[DFT (PBEsol)] LaAu2ZnAl (space group I-4m2): lowest zone-center optical phonon frequency (negative if imaginary) = 55.47 cm^-1